DFT results

At the SevenNet-0 (machine-learned potential) level, ordered Ba0.5Sr0.5Hf0.5Ti0.5O3 [Pmmm] shows a θD^el of 523.6 K. According to DFT-PBE, CdZn3Se2Te2 [Cmm2] has a θD^el of 217.6 K. At the MACE-MPA-0 (machine-learned potential) level, ordered GaSc0.5Al1.5BN4 [Cm] shows a θD^el of 771.1 K. At the PET-OMAD-S (machine-learned potential) level, ordered CaInSb0.75As0.25 [R3m] shows a θD^el of 255.3 K. According to DFT (LDA), SnSi2CGe2 [Imm2] has a θD^el of 468.4 K. At the PET-OMat-S (machine-learned potential) level, ordered BaSe0.5S0.5 [P4/mmm] shows a θD^el of 223.5 K. According to PET-OMAD-S (machine-learned potential), Au3AgCu2Sn2 [Pm] has a θD^el of 162.9 K. According to DFT-PBE, Hf4CN [Cmmm] has a θD^el of 370.7 K.